First-principles data

Calculations on Al0.1875Ga0.8125N/In0.1875Al0.3125Ga0.5N on Al0.1875Ga0.8125N(0001) with HSE06+SOC (remark: this method failed a lab check: barrier for holes) yield a VBO (Al0.1875Ga0.8125N relative to In0.1875Al0.3125Ga0.5N) of -0.140 eV.
Calculations on Fm-3m NaCl(100) on P4/nmm PrOCl(001), fit 2 with r2SCAN+rVV10 with HSE06 band edges (remark: 4f levels left out) yield a VBO (NaCl relative to PrOCl) of 0.404 eV and a CBO (NaCl relative to PrOCl) of 1.20 eV.
Calculations on Tb on ZnS(110) with r2SCAN yield an interfacial energy of -5.02 J/m2.
Calculations on the tetragonal ErCo2B2 (105) surface (I4/mmm, tetragonal) (no spin) with r2SCAN yield a surface formation energy of 2.37 J/m2.
With r2SCAN, we obtain for monoclinic Ca2HfGeO6 (P2_1/c, monoclinic) an enthalpy of formation of -3.08 eV/atom.
Calculations on the NaSbO3/K0.5Ag0.5TaO3 interface, (001) orientation, at the in-plane lattice constant of SrTiO3 with a dielectric-dependent hybrid+SOC yield a VBO (NaSbO3 relative to K0.5Ag0.5TaO3) of -1.03 eV, a calculated band gap of NaSbO3 of 3.31 eV and a calculated band gap of K0.5Ag0.5TaO3 of 3.50 eV.
With r2SCAN+rVV10, we obtain for NdCd(111) on top of ZnF2(101), fit 2 a shortest interatomic distance across the interface of 2.25 Å and an interface dipole Δ of -1.80 eV.
With r2SCAN, we obtain for tetragonal ordered In0.75Ga0.25N (I-42m, tetragonal) a density ρ of 6.76 g/cm^3, an energy relative to the most stable decomposition products of 33 meV/atom and a cohesion energy of 3.85 eV/atom.
Calculations on V(110) on NaTaO3(001) (orthorhombic perovskite structure) with r2SCAN+rVV10 (remark: this method failed a lab check: a work of adhesion's change between two substrates) yield an ideal work of separation of 2.70 J/m2, an interfacial work of adhesion (bounded above by 2γ of the metal) of 2.70 J/m2 and a Young's contact angle of 94.5 °.
Calculations on InAs(100) on top of PbS(100) with r2SCAN+rVV10 yield an ideal work of separation of 0.686 J/m2, a shortest interatomic distance across the interface of 2.63 Å and an interface dipole Δ of 0.451 eV.
Calculations on Ir(111) on top of DyH2(111) with r2SCAN+rVV10 yield an ideal work of separation of 3.63 J/m2, a shortest interatomic distance across the interface of 1.68 Å and a work function difference (Ir minus DyH2) of 2.62 eV.
Calculations on monoclinic Mg2Ru2Si (C2/c, monoclinic) with r2SCAN yield an enthalpy of formation of -0.20 eV/atom.
Calculations on ZrSSe/PdS2 bilayer with r2SCAN+rVV10 yield an E_b of 15.1 meV Å⁻², a d_interlayer of 3.23 Å and an interface dipole Δ of 0.114 eV.
With r2SCAN, we obtain for the (11-20) surface of Hf6NiGaSb (P-6) (no spin) a surface formation energy of 1.89 J/m2.
With r2SCAN+rVV10 with HSE06 band edges, we obtain for Ru(0001) on Y2SiO5(−111) (X2 oxyorthosilicate structure) a Schottky barrier to the conduction band of 2.94 eV.
With r2SCAN+rVV10, we obtain for Ir(001)/orthorhombic perovskite-structured CaSnO3(001) (remark: this method failed a lab check: a work of adhesion's change between two substrates) an ideal work of separation of 2.28 J/m2, an interfacial work of adhesion (bounded above by 2γ of the metal) of 2.28 J/m2 and a Young's contact angle of 111 °.